DFT-r2SCAN gives the TiGeSi(150) surface in #63 a work function of 4.41 eV.
DFT-r2SCAN predicts that Mn5Fe2 in #15 has an energy of the cheapest swap of two unlike atoms of 0.35 eV.
the Bethe-Salpeter equation (on r2SCAN's bands) predicts that Rb2(N3)Br in P4/mbm (gap: HSE06) has a binding energy of the lowest singlet exciton by the Bethe-Salpeter equation of 2.966 eV, a height of the first bright exciton above the lowest singlet of 2445 meV, a separation of the lowest singlet from the first that isn't dark of 2445 meV and a height of the lowest singlet exciton above the lowest triplet of 1084.5 meV.
r2SCAN+rVV10 gives the YIrSi(201) surface in #62 a surface energy of 1.83 J/m².
DFT-r2SCAN gives a neutral Tb vacancy in Tb2Pt6Ga in C2/m (remark: 4f moments left out) a change of the net moment by a vacancy of 0.00 μB.
DFT-r2SCAN predicts that Y2PtSi in #38 has a formation energy of -1.12 eV per atom.
HSE06, with r2SCAN's spin-orbit correction gives ZrSnO3 in #148 (wavelength: 266, thickness: 1000, diameter: 30, bias: 2, gap: HSE06, bands: semilocal) a theoretical band gap in the photodiode of 3.15 eV.
DFT-r2SCAN gives MnPd2 in #139 a mean energy of a set of vacancies of 1.47 eV.